PET-OMAD-S (machine-learned potential) run on tetragonal Co2NiSi6 [I4/mmm], (1 0 0)-oriented surface, 7.5 Å film finished: surface energy = 1.8 J/m2
rev-vdW-DF2 run on eta-Hf3N2, (11-20)-oriented surface, 6.4 Å film (remark: doubtful: it includes the strain energy of another functional's geometry) finished: surface energy = 2.8 J/m2
MACE-MPA-0 (machine-learned potential) run on auricupride (AuCu3), (1 1 1)-oriented surface, 10.7 Å film finished: surface energy = 1.0 J/m2
PET-OMat-S (machine-learned potential) run on TiMoN [Imma], (110) surface, 7.4 Å film finished: surface energy = 2.5 J/m2
DFT (PBEsol) run on tetragonal GaLi2PTe [P4/mmm], (1 1 0)-oriented surface, 10.2 Å film (remark: doubtful: it includes the strain energy of another functional's geometry) finished: surface energy = 0.3 J/m2
PET-OMat-S (machine-learned potential) run on hexagonal GaRhTh [P-62m], (10-10)-oriented surface, 18.4 Å film finished: surface energy = 1.3 J/m2
DFT (PBE) run on rhombohedral AlInN2 [R-3m], (11-20)-oriented surface, 6.1 Å film finished: surface energy = 1.5 J/m2
DFT (PBE) run on rhombohedral CdSb2Sn [R3m], (11-20)-oriented surface, 4.7 Å film finished: surface energy = 0.3 J/m2